First-principles data

Q: What does DFT (LDA) give for PbHgBr2I2 (space group C2/m, monoclinic)?
A: The V/N is 33.5 Å³ per atom.

Q: What does EAM (force field) give for NiAg4 (space group I4/m, tetragonal)?
A: The V/N is 16.1 Å³ per atom.

Q: What does BLYP+SOC give for CuIn2PSe2 (space group I-4m2, tetragonal) (at 4 GPa)?
A: The V/N is 25.5 Å³ per atom.

Task: estimate the PET-OMat-S+D3(BJ) (machine-learned potential) result for ordered Ga0.8Al0.2P0.2As0.8 (space group R3m, rhombohedral).
Answer: V/N 22.4 Å³ per atom